DFT results

* trigonal Sn$_{2}$Sb$_{12}$P$_{7}$ (P$\bar{3}$): r2SCAN meta-GGA E$_{form}$ 0.11 eV per atom
* NaSbP2S6 (P21): r2SCAN, of the electrons alone, at long wavelengths real part of the refractive index 2.334, birefringence δ 0.125
* trigonal SrGaSn intermetallic (P3m1): isotropic Eliashberg theory in PBEsol superconducting T$_{c}$ within the isotropic approximation to Eliashberg theory 4.0 K
* tetragonal calcium scandium germanide (CaScGe) (P4/nmm): r2SCAN+rVV10 average volume per atom 24.6 A^3/atom
* Li2GaAlO4 (Pc): HSE06 hybrid DFT calculated bandgap energy 6.07 eV
* TlScO2 (R-3m): HSE06 hybrid DFT ion-clamped dielectric constant 7.51, frequency of the lowest-lying optic mode at the zone centre -37 cm-1, top of the phonon spectrum at Γ with the LO–TO correction applied 593 cm-1
* tetragonal Na$_{2}$SrZn intermetallic (P4mm): anisotropic Eliashberg theory in PBEsol critical temperature within the anisotropic Migdal–Eliashberg formalism 0.0 K
* Mg2WRe2O12 (P21/c): r2SCAN meta-GGA ion-clamped dielectric constant 2.61, frequency of the lowest-lying optic mode at the zone centre 35 cm-1, top of the phonon spectrum at Γ with the LO–TO correction applied 1043 cm-1
* rosiaite-type CaSb$_{2}$O$_{6}$: HSE06 hybrid DFT ion-clamped dielectric constant 3.21, frequency of the lowest-lying optic mode at the zone centre 146 cm-1, top of the phonon spectrum at Γ with the LO–TO correction applied 724 cm-1
* TlF-I (P4/nmm): the Bethe-Salpeter equation (on r2SCAN's bands) lowest singlet exciton binding energy from the Bethe–Salpeter equation 0.334 eV, E(first bright exciton) − E(S$_{1}$) 0.000 meV, first bright exciton's total oscillator strength 5.50 per nm³, first bright exciton's oscillator strength in its most strongly absorbed polarisation 8.3 per nm³
* tetragonal SnSbTe (P4/nmm): r2SCAN meta-GGA average volume per atom 31.5 A^3/atom
* orthorhombic K$_{3}$OCl (Pnma): r2SCAN+rVV10 E$_{form}$ -1.62 eV per atom